Computed values

| formula | symmetry | theory | enthalpy of mixing ΔH_mix from the P4/nmm end members NbW and TaW [meV/atom] |
|---|---|---|---|
| W2NbTa | P4mm | PET-OMat-S (machine-learned potential) | 0.972 |